Simulation summary

With SevenNet-l3i5 (machine-learned potential), we obtain for Ga2CO (#187) (remark: without LO-TO splitting) an ω_max(Γ) of 512 cm-1.
Calculations on TiCrCo2Sb2 (#160) (+1.5% strain along the [11-20] axis, no transverse cell relaxation) with vdW-DF yield an electronic density of states near the Fermi level (within about 0.2 eV) of 0.516 states/eV per atom, a DOS spin polarization near E_F of 99.58 % and a largest atomic spin magnetic moment of 2.509 Bohr magnetons.
Calculations on Hf2ZrTi3H6 (#6) (+1.2% uniaxial strain parallel to [001]) with GGA-PBE yield a cell parameter a of 5.645 Å, a b-axis lattice constant of 3.111 Å, a c lattice constant of 7.859 Å, a calculated density of 7.218 g cm⁻³, an average nearest-neighbor distance ⟨d_NN⟩ of 1.922 Å and a minimum first-shell distance around H of 1.872 Å.
Calculations on Ga5InN6 (P3m1) with LDA yield a computed lowest direct bandgap of 0.721 eV.